Sr2CuF8 (space group P-1) | r2SCAN | average net Bader charge per Sr atom: 1.74 e | average net Bader charge per Cu atom: 1.60 e | average net Bader charge per F atom: -0.64 e